Task: estimate the PET-OMat-S (machine-learned potential) result for Al6InN7 [R-3m].
Answer: incompressibility 246 GPa

Q: What does PBEsol give for CrVCN [#8] (remark: not the ground state)?
A: The N(E) within ~0.4 eV of E_F is 0.831 states/eV per atom and the maximum local spin moment is 1.303 μB.